Calculated properties

Within G0W0 from r2SCAN + r2SCAN relaxation energies, the point defect Co(i) in tetragonal HfO2 (remark: a lower state may be missing; less sure for a partly filled d or f shell; the host's gap may be too narrow; not converged with the cell's size; not checked against measurements) is found to have a (+6/+5) charge transition level above the VBM of 1.50 eV and a (+5/+3) charge transition level above the VBM of 2.23 eV.
a bilayer of PtSSe (S-Pt-Se from the bottom) on GaS in AbbA BaC stacking (sites lettered from the bottom, anions in capitals, strained to a common lattice) was studied in rev-vdW-DF2 (remark: not checked against measurements; sensitive to the choice of valence shells), where its interlayer separation measured between the facing planes of atoms equals 3.039 Å.
a wurtzite Al0.67Sc0.33N(0001) capacitor with short-circuited W(110) electrodes (8 cation planes thick, ordered alloy with zigzag chains of the rarer cation, bcc W strained to fit the film, abrupt single-domain model, with 1/3 N added for each outermost cation at its top interface, polarized toward the top interface) was studied in PBEsol on r2SCAN+rVV10 geometries (remark: the same calculation in HSE06 missed its lab check), where its Schottky barrier for electrons Φ_Bn (P away from the contact) equals 0.73 eV, its electron injection barrier at the electrode to which the polarization points equals 1.32 eV, its Schottky barrier for holes Φ_Bp (P away from the contact) equals 2.13 eV and its E_F − E_V at the interface that the polarisation points towards equals 1.54 eV.
the H-elimination step cyclo[C(CH3)CH2CH2CH2CH]* → cyclo[C(CH3)CH2CH2CHCH]* + H* on a HfN(100) slab with Hf/N termination was studied in r2SCAN+rVV10//rev-vdW-DF2 (remark: the same calculation in rev-vdW-DF2 missed its lab check), where its intrinsic activation energy of the surface step, from the adsorbed reactant equals 0.91 eV and its transition-state level on the energy profile, with the gas-phase reactant as zero equals -0.60 eV.
Within PBEsol, diffusion of the pair of substitutional Cu and a vacancy on Si sites along the (103)[010] symmetric tilt grain boundary in C11b WSi2 (remark: not checked against measurements) is found to have an activation energy for migration along [010] of 1.78 eV, an activation energy for migration along [-301] of 2.95 eV, a lowest-direction migration energy relative to bulk of 1.14 eV and a migration barrier in the easiest direction minus the bulk's, plus the segregation energy of -1.11 eV.
Within rev-vdW-DF2, CH3CH2OH* → CH3CH2O* + H* on Ru(0001) at a DMBD precoverage of 1.3 nm⁻² (1.59 nm² cell, dmbd: 2,3-dimethylbutadiene) (remark: this method missed its lab check on clean surfaces' barriers) is found to have an intrinsic activation energy of the surface step, from the adsorbed reactant of 0.68 eV and an E_a,rev (from separately adsorbed products) of 1.37 eV.
Within PW6B95-D3(BJ)//ωB97X-D3(BJ), the reactant complex (RC) of the protolysis YCl3(g) + H2O2(g) → Y(OOH)Cl2(g) + HCl(g) (singlet) (remark: not checked against measurements) is found to have a relative enthalpy at 298 K (vs. separated reactants) of -105.7 kJ/mol.
an isolated Ru adatom on Pt(111) under 3% biaxial tensile strain was studied in PBEsol (remark: not checked against measurements), where its activation energy for adatom hopping along the easiest direction equals 0.515 eV and its adatom–surface atom exchange barrier, E_ex equals 0.669 eV.
(Be, Ge)-codoped w-GaN with Be on 16.7% and Ge on 16.7% of cation sites (stress-free, one quasi-random Ga32Be8Ge8N48 cell, lowest unconstrained path found for polarization reversal in 48 formula units) was studied in r2SCAN+rVV10, where its cell volume per cation at the saddle point equals 21.82 Å³, its ratio of lattice constants c/a at the transition state equals 1.654 and its computed bandgap (at the transition state) equals 2.2 eV.
A Ga atom (bonded to 4 O; 3.79 Å from the defect) at interstitial H (charge -1; as H on metal; nearest metals Ga at 1.6 Å, Ga at 2.7 Å, Ga at 3.2 Å, Ga at 3.2 Å and Zn at 3.4 Å) in amorphous Ga-Zn oxide (Ga:Zn = 5:1) was studied in LAK on r2SCAN geometries (remark: such values missed their lab check; a learned potential made the glass; usually not the lowest form at this charge; includes a lasting rearrangement of the glass), where its ⁷¹Ga C_Q equals -23.0 MHz.
Within r2SCAN+rVV10//rev-vdW-DF2, the reaction Al(hfac)Cl2* → AlCl2* + hfac* on Al/Cu-terminated θ-CuAl2(101) (hfac: hexafluoroacetylacetonate) (remark: the same calculation in rev-vdW-DF2 missed its lab check; the surface itself rearranges; DFT didn't follow the whole path) is found to have an intrinsic activation energy of the surface step, from the adsorbed reactant of 0.97 eV.
An O atom (bonded to 1 Ga and 3 Zn; 2.28 Å from the defect) at interstitial H (charge -1; as H on metal; nearest metals Ga at 1.5 Å, Zn at 2.1 Å, Ga at 2.7 Å, Zn at 2.9 Å and Ga at 3.1 Å) in amorphous Ga-Zn oxide (Ga:Zn = 1:1) was studied in LAK on r2SCAN geometries (remark: such values missed their lab check; a learned potential made the glass; usually not the lowest form at this charge; includes a lasting rearrangement of the glass; the sign means little, as η is near 1), where its C_Q(¹⁷O) equals 2.17 MHz.
Within rev-vdW-DF2, Ir(CH2CHCH2)3 on CH3C-precovered Ir(111) (5.0 CH3C/nm²) (1.61 nm² cell) (remark: this method missed its lab check on clean surfaces) is found to have an adsorption energy E_ads (negative = bound) of -0.63 eV.
a vacuum-separated HfO2 (-111) slab containing 6 cation layers and constructed from the monoclinic structure (space group P21/c) (with 2 H2O taken up on each face, doped with 1 Si for Hf per 44 Å² cell, dopants in the second cation layer) was studied in PBEsol on r2SCAN+rVV10 geometries (remark: not checked against measurements; sensitive to the arrangement of H), where its change in vacuum-level offset upon doping (face nearer the dopants minus far face) equals -0.66 eV.
One impact of a neutral 35 eV Ar atom on F-bearing amorphous SiO2, rearranged (incident along the normal, aimed at a point 0.1 Å from the highest atom, which is F, on a line that passes 0.10 Å from F 0.8 Å above the top and 1.02 Å from Si 0.4 Å below the top, slab at 0 K, depths below the host's highest atom, negative above it) was studied in r2SCAN molecular dynamics (remark: the total energy wasn't well conserved; one trajectory, not a mean; a learned potential made the glass), where its ΔPE at 55.7 fs equals 11.84 eV, its ΔPE at 81.7 fs equals 12.33 eV, its ΔPE at 230.4 fs equals 13.83 eV, its ΔPE at 402.4 fs equals 11.35 eV, its ΔPE at 588.4 fs equals 8.35 eV and its ΔPE at 831.4 fs equals 6.67 eV.
Within harmonic transition-state theory on RPBE//rev-vdW-DF2, the Langmuir–Hinshelwood step CH* + O* → C* + OH* on Rh(100) is found to have a log10 of the site-normalized forward rate constant in s⁻¹ at unit coverages, 200 °C of -4.8, a log10 of the site-normalized forward rate constant in s⁻¹ at unit coverages, 300 °C of -1.8, a log10 of the site-normalized forward rate constant in s⁻¹ at unit coverages, 400 °C of 0.3 and a log10 of the reverse rate constant in s⁻¹ at 300 °C, per site at unit coverages of -3.8.